When C4Cl3CoO4Si [R3, No. 146] is calculated with HSE06+D3, the calculated electronic band gap is 5.43 eV. We ran DFT (PBEsol) on ScHfGa [P4/nmm] and found that its D(E) averaged from about 0.2 eV below to about 0.2 eV above EF is 0.792 states/eV per atom. We ran HSE06 hybrid DFT on Zn2CdS3 [Cmc21, No. 36] and found that its minimum optical phonon frequency ω_min at the Γ point (imaginary modes negative) is 58.75 cm^-1. We ran r2SCAN+D3(BJ) on C12H12N2Te2 [P-1, No. 2] (at 1 GPa) and found that its maximum first-shell C–neighbour separation r_max is 1.489 Å and its (V − V0)/V0 is -6.989 %. When TaW2Al6 [C222, No. 21] is calculated with DFT-LDA, the V/N is 15.2 Å^3/atom. We ran DFT-LDA on NaBrF [I4/mmm] (on the lattice of NaClF) and found that its conduction-band effective mass is 0.60 mₑ. When In2Al4As5P [P3m1, No. 156] is calculated with DFT (PBEsol), the calculated electronic band gap is 0.88 eV. When CuCo2Ni [I-4m2, No. 119] is calculated with DFT-LDA, the Ku is -0.197 MJ/m³, the orbital moment m_orb of the most strongly magnetic element is 0.074 μB, the VRH Poisson's ratio is 0.316, the isotropic aggregate VP is 6.230 km s⁻¹, the transverse sound velocity vt of the polycrystalline aggregate is 3.233 km s⁻¹ and the ΘD (elastic) is 496.2 K.